Computed values

When LiMg2RuH7 in P63/mmc is calculated with HSE06, the calculated minimum vertical gap between the valence and conduction bands is 4.55 eV and the calculated band-gap energy (incl. SOC) is 4.53 eV.

When BiInSe2 in C2 is calculated with r²SCAN, the calculated minimum vertical gap between the valence and conduction bands is 0.67 eV.

We ran HSE06 on spinel MnIn2O4 and found that its calculated minimum vertical gap between the valence and conduction bands is 2.34 eV and its calculated band-gap energy (incl. SOC) is 2.34 eV.

When aluminum perrhenate in R3c is calculated with r²SCANh, the calculated minimum vertical gap between the valence and conduction bands is 5.48 eV, the ρ_calc is 4.76 g/cm^3 and the energy above the convex hull of competing phases is -50 meV/atom.

We ran HSE06 on Mn3NbO8 in Immm and found that its calculated minimum vertical gap between the valence and conduction bands is 1.45 eV, its ρ_calc is 5.29 g/cm^3 and its energy above the convex hull of competing phases is 29 meV/atom.

We ran HSE06 on (C2H6)(CH4)(HCl)2(PBrF2) in P1 and found that its calculated minimum vertical gap between the valence and conduction bands is 6.22 eV.

When Ir3AlGe3 in P4_12_12 is calculated with HSE06, the calculated minimum vertical gap between the valence and conduction bands is 0.83 eV.

We ran HSE06 on HgGaAlSiAs4 in Pc and found that its calculated minimum vertical gap between the valence and conduction bands is 1.44 eV, its calculated band-gap energy (incl. SOC) is 1.34 eV, its ρ_calc is 5.54 g/cm^3 and its energy above the convex hull of competing phases is 19 meV/atom.